DFT results

At the r²SCAN level, Ga$_{3}$Au$_{7}$ [P6$_{3}$mc] shows a states at the Fermi level per eV per atom of its element (Au 5d) of 0.094, a states at the Fermi level per eV per atom of its element (Ga 4s) of 0.10 and a states at the Fermi level per eV per atom of its element (Ga 4p) of 0.37.